Calculated properties

Compound  Symmetry  System  Functional  Remark  Result
Zn5SeTe4  Cm  -  r2SCAN  -  distance from tellurium to the closest atom in its first coordination shell 2.632 angstrom; d_max from Te to its first coordination shell 2.659 angstrom
CoRu7  Fm-3m  -  optB86b-vdW  -  theoretical band gap 0.00 eV
LiMgSc8Cd2Zn4  P2/m  -  PBEsol  -  cell volume per atom 19.6 A^3/atom
Nb3Mo3PbGe  R3  under uniaxial strain of +3% in the [0001] direction, other dimensions fixed  PBEsol  -  theoretical band gap 0.00 eV
rhombohedral BiAlO3  R3c  -  PBEsol  -  cell volume per atom 11.0 A^3/atom
ZrPd6Bi  P4/mmm  -  rMS-RPBEl  -  electronic density of states near the Fermi level (within about 0.2 eV) 0.412 states/eV per atom
La5Ag4Sn  P4/mmm  -  LAK  doubtful: it includes the strain energy of another functional's geometry  formation energy -0.30 eV atom⁻¹
Zr4NbCN4  R3m  (0001) biaxial strain, ε = +2.4%  PET-MAD-S 1.6 (machine-learned potential)  -  energy relative to the unstrained structure 17.00 meV per atom; avg. in-plane stress (+ = tension) 9.482 GPa
C5H12N2S  P21/c  at 0.5 GPa  LDA  -  theoretical band gap 3.79 eV
ZrTi4Se10  P-3m1  -  optB86b-vdW  -  theoretical band gap 0.00 eV
Sr2CuF8  C2/m  cell parameters taken from Ca2CuF8  r2SCAN  -  magnetic moment per atom 0.09 μB/atom
KNa2Cl3  P-3m1  -  PBEsol  -  VRH shear modulus G 12.94 GPa; E_Hill 32.78 GPa; elastic stiffness coefficient c11 38.15 GPa; elastic stiffness coefficient c12 13.79 GPa; elastic stiffness coefficient c13 17.07 GPa